trigonal Zn6S5Te (P3m1); DFT-r2SCAN; unit-cell parameter a: 3.893 Å; cell parameter along the c axis: 19.18 Å; crystal density: 4.485 g/cm3; average nearest-neighbor distance: 2.356 Å
monoclinic W2VS4 (C2/m); DFT-r2SCAN; unit-cell parameter a: 13.10 Å; b-axis lattice constant: 3.253 Å; cell parameter along the c axis: 5.923 Å; crystal density: 7.832 g/cm3; average nearest-neighbor distance: 2.426 Å; β angle of the conventional unit cell: 113.3 °
SrAg5 (F-43m), at 0.5 GPa; DFT-r2SCAN; unit-cell parameter a: 7.922 Å; crystal density: 8.376 g/cm3; average nearest-neighbor distance: 2.951 Å; shortest Sr nearest-neighbour distance: 3.286 Å; longest Sr–X distance (X = first-shell neighbor): 3.430 Å; volumetric strain: -0.702 % [expt.: SrAg5 (hexagonal, P6/mmm) at ambient pressure: density = 8.16 g/cm³]
trigonal In4N3As (P3m1); DFT-r2SCAN; unit-cell parameter a: 3.691 Å; cell parameter along the c axis: 12.38 Å; crystal density: 6.550 g/cm3; average nearest-neighbor distance: 2.221 Å
monoclinic scandium niobate (C2/m); DFT-r2SCAN; unit-cell parameter a: 12.87 Å; b-axis lattice constant: 3.901 Å; cell parameter along the c axis: 6.854 Å; crystal density: 4.076 g/cm3; average nearest-neighbor distance: 1.929 Å; β angle of the conventional unit cell: 107.1 °
tetragonal NiIrCaP2 (I-4m2); DFT-PBEsol; unit-cell parameter a: 3.941 Å; cell parameter along the c axis: 9.521 Å; crystal density: 7.926 g/cm3; average nearest-neighbor distance: 2.441 Å
AgAuAl2O4 (P-6m2), at 10 GPa; DFT-r2SCAN; unit-cell parameter a: 2.835 Å; cell parameter along the c axis: 12.11 Å; crystal density: 8.330 g/cm3; average nearest-neighbor distance: 1.938 Å; shortest Al nearest-neighbour distance: 1.888 Å; longest Al–X distance (X = first-shell neighbor): 1.892 Å
monoclinic Hg2Cu4SiGeS8 (Pm), -1% uniaxial strain along [100]; DFT-HSE06; unit-cell parameter a: 6.252 Å; b-axis lattice constant: 7.701 Å; cell parameter along the c axis: 6.575 Å; crystal density: 5.312 g/cm3; average nearest-neighbor distance: 2.262 Å; shortest Hg nearest-neighbour distance: 2.540 Å